Formula  System  Method  Remark  Result
chromium–yttrium neutral-atom pair in isolation  lowest-energy state found, zero impact parameter, as a function of c.m. collision energy  scalar-relativistic Hartree-Fock  not checked against measurements  apsis of the collision at 3 eV 2.091 Å; apsis of the collision at 10 eV 1.643 Å; apsis of the collision at 30 eV 1.330 Å; apsis of the collision at 100 eV 1.038 Å; apsis of the collision at 300 eV 0.808 Å; apsis of the collision at 1000 eV 0.579 Å
helium–tin neutral-atom pair in isolation  lowest-energy state found, zero impact parameter, as a function of c.m. collision energy  scalar-relativistic r²SCAN  not checked against measurements  apsis of the collision at 1 eV 1.760 Å; apsis of the collision at 3 eV 1.478 Å; apsis of the collision at 10 eV 1.188 Å; apsis of the collision at 30 eV 0.938 Å; apsis of the collision at 100 eV 0.670 Å; apsis of the collision at 300 eV 0.456 Å
manganese–cobalt neutral-atom pair in isolation  lowest-energy state found, zero impact parameter, as a function of c.m. collision energy  scalar-relativistic Hartree-Fock  not checked against measurements  apsis of the collision at 10 eV 1.581 Å; apsis of the collision at 30 eV 1.226 Å; apsis of the collision at 100 eV 0.922 Å; apsis of the collision at 300 eV 0.706 Å; apsis of the collision at 1000 eV 0.515 Å; apsis of the collision at 3000 eV 0.3601 Å
potassium–lead neutral-atom pair in isolation  lowest-energy state found, zero impact parameter, as a function of c.m. collision energy  scalar-relativistic ωB97M-V  not checked against measurements; lacks spin-orbit coupling, which matters here  apsis of the collision at 1 eV 2.364 Å; apsis of the collision at 3 eV 2.156 Å; apsis of the collision at 10 eV 1.816 Å; apsis of the collision at 30 eV 1.502 Å; apsis of the collision at 100 eV 1.168 Å
gallium–zirconium neutral-atom pair in isolation  lowest-energy state found, zero impact parameter, as a function of c.m. collision energy  scalar-relativistic MP2  not checked against measurements  apsis of the collision at 1 eV 2.009 Å; apsis of the collision at 30 eV 1.361 Å; apsis of the collision at 100 eV 1.077 Å; apsis of the collision at 300 eV 0.830 Å; apsis of the collision at 1000 eV 0.611 Å; apsis of the collision at 3000 eV 0.4314 Å
neon–aluminum neutral-atom pair in isolation  lowest-energy state found, zero impact parameter, as a function of c.m. collision energy  scalar-relativistic ωB97M-V  not checked against measurements  apsis of the collision at 1000 eV 0.3343 Å; apsis of the collision at 3000 eV 0.2021 Å
beryllium–lead neutral-atom pair in isolation  lowest-energy state found, zero impact parameter, as a function of c.m. collision energy  scalar-relativistic LDA  not checked against measurements; lacks spin-orbit coupling, which matters here  apsis of the collision at 1 eV 1.740 Å; apsis of the collision at 3 eV 1.620 Å; apsis of the collision at 10 eV 1.394 Å; apsis of the collision at 30 eV 1.126 Å; apsis of the collision at 100 eV 0.845 Å
an isolated pair of neutral Fe and Rh atoms  lowest electronic state found, head-on collision, by centre-of-mass energy  scalar-relativistic MP2  not checked against measurements; far from CCSD(T), as second order isn't enough  apsis of the collision at 10 eV 1.356 Å; apsis of the collision at 30 eV 1.216 Å
helium–arsenic neutral-atom pair in isolation  lowest-energy state found, zero impact parameter, as a function of c.m. collision energy  scalar-relativistic PBE0  not checked against measurements  apsis of the collision at 1000 eV 0.2316 Å; apsis of the collision at 3000 eV 0.1318 Å
calcium–selenium neutral-atom pair in isolation  lowest-energy state found, zero impact parameter, as a function of c.m. collision energy  scalar-relativistic ωB97M-V  not checked against measurements  apsis of the collision at 1 eV 1.883 Å; apsis of the collision at 3 eV 1.798 Å; apsis of the collision at 10 eV 1.610 Å; apsis of the collision at 30 eV 1.344 Å; apsis of the collision at 100 eV 1.045 Å; apsis of the collision at 300 eV 0.780 Å
an isolated pair of neutral Sr and Mo atoms  lowest electronic state found, head-on collision, by centre-of-mass energy  scalar-relativistic MP2  not checked against measurements  apsis of the collision at 10 eV 1.668 Å; apsis of the collision at 30 eV 1.432 Å; apsis of the collision at 100 eV 1.154 Å; apsis of the collision at 300 eV 0.908 Å; apsis of the collision at 1000 eV 0.651 Å; apsis of the collision at 3000 eV 0.4658 Å
isolated system of two neutral scandium atoms  lowest-energy state found, zero impact parameter, as a function of c.m. collision energy  scalar-relativistic r²SCAN  not checked against measurements  apsis of the collision at 1000 eV 0.4826 Å; apsis of the collision at 3000 eV 0.3208 Å